DFT results

aqueous cleavage of the Si-H bond of Si-H at a corner of a ten-atom cage cut from silicon and capped with H, as on a (111) face (a cluster model of silicon) by water (helped by H3PO4), extra explicit waters: 3, etchant: 1 M, mechanism: associative
functional: r2SCAN-D4/SMD//B3LYP-D4
remark: this method missed its lab check
Gibbs energy of activation at 25 °C taken as the largest increase from the reactants or any preceding minimum: 134.5 kJ/mol
log10 of the reaction rate per bond in 1/s from the Eyring equation at 25 °C with 1 M etchant: -10.8

SiH3N(CH3)2* → SiH2N(CH3)2* + H* over Si-terminated CoSi2(111) in the presence of 0.7 iPr-DAD per nm², 1.49 nm² cell, iPr-dad: 1,4-diisopropyl-1,4-diazabutadiene
functional: r2SCAN+rVV10//rev-vdW-DF2
remark: the same calculation in rev-vdW-DF2 missed its lab check on clean surfaces' barriers; any barrier to entering the layer is left out; the saddle is mainly another motion than the bond's breaking
apparent activation energy relative to the gas-phase reactant: -0.53 eV

clean AlN(10-10), O atom (bonded to C; one of 2 alike) of intact adsorbed W(CO)6, coverage 1.08 × 10¹⁴ cm⁻²
functional: HSE06 ΔSCF on r2SCAN+rVV10 geometries
remark: its lab check passed, but had no case like this; at best metastable, as a reacted form is lower; a bond of the surface opens
EB(O 1s) (adsorbate-free surface E_vac = 0, calibrated to one experimental line): 537.01 eV

O_i in the interfacial region of Al2O3 on Si(001), 0.6 Å into the Si from interface 2, the lower (001) face of Si against Al2O3, bonded to 2 Si at charge 0, bonded to 2 Al at charge -2
functional: HSE06
remark: one site in one model; not converged with the cell's size; its depth differs with its charge; this method missed its lab check
effective correlation energy U_eff at charge state -1: -1.52 eV